Calculated properties

compound	system	functional	remark	result
Ta at the Σ19 (116)[1-10] symmetric tilt grain boundary in bcc Mo	one solute atom per 0.61 nm²	r2SCAN	only its sign was checked against measurements	Rice-Wang change in the work of separation per solute atom (negative if embrittling) (solute left where the cleavage finds it) 0.42 eV; change in the work of separation per area (solute left where the cleavage finds it) 0.11 J/m²
Co at a Σ = 13 (320)[001] symmetric tilt GB in face-centred cubic Cu	one solute per 0.69 nm² of boundary area	RPBE	only its sign in r2SCAN was checked against measurements	Rice-Wang change in the work of separation per solute atom (negative if embrittling) (solute at its most stable site on either fracture surface) -0.17 eV
Ta at the [0001] Σ13 (31-40) symmetric tilt grain boundary in hcp Ru	one solute per 0.83 nm² of boundary area	RPBE	only its sign in r2SCAN was checked against measurements; the host has moments that may be an artifact	Rice-Wang change in the work of separation per solute atom (negative if embrittling) (solute at its most stable site on either fracture surface) 0.39 eV